r²SCAN, harmonic predicts that Pr2SiN3 (space group Cmce) has a softest optical mode frequency at the Γ point (r2SCAN, negative for an unstable mode) of -10 1/cm, a maximum Γ-point phonon frequency ω_max (r²SCAN, no non-analytic term correction) of 1075 1/cm, a softest cell-doubling zone-boundary phonon in r2SCAN (imaginary frequencies given as negative) of 28 1/cm and a maximum phonon frequency (r2SCAN) of 1077 1/cm.
r²SCAN+rVV10, harmonic gives AlCdSbTe (space group Pmn2_1) a softest optical mode frequency at the Γ point (r2SCAN, negative for an unstable mode) of 32 1/cm, a maximum Γ-point phonon frequency ω_max (r²SCAN, no non-analytic term correction) of 328 1/cm, a softest cell-doubling zone-boundary phonon in r2SCAN (imaginary frequencies given as negative) of 22 1/cm, a r2SCAN most negative phonon frequency (0 if no imaginary modes) of 0 1/cm, a maximum phonon frequency (r2SCAN) of 329 1/cm and an average phonon frequency ⟨ω⟩ calculated with r2SCAN of 150 1/cm.
r²SCAN, harmonic predicts that TaZr36Ge17N18 (space group P-6m2) has a softest optical mode frequency at the Γ point (r2SCAN, negative for an unstable mode) of 17 1/cm, a maximum Γ-point phonon frequency ω_max (r²SCAN, no non-analytic term correction) of 523 1/cm, a softest cell-doubling zone-boundary phonon in r2SCAN (imaginary frequencies given as negative) of -28 1/cm, a r2SCAN most negative phonon frequency (0 if no imaginary modes) of -28 1/cm and a maximum phonon frequency (r2SCAN) of 523 1/cm.
r²SCAN, harmonic predicts that Ti3Ca2O8 (space group C2/m) has a softest optical mode frequency at the Γ point (r2SCAN, negative for an unstable mode) of 83 1/cm, a maximum Γ-point phonon frequency ω_max (r²SCAN, no non-analytic term correction) of 698 1/cm, a softest cell-doubling zone-boundary phonon in r2SCAN (imaginary frequencies given as negative) of 66 1/cm, a r2SCAN most negative phonon frequency (0 if no imaginary modes) of 0 1/cm, a maximum phonon frequency (r2SCAN) of 756 1/cm and an average phonon frequency ⟨ω⟩ calculated with r2SCAN of 371 1/cm.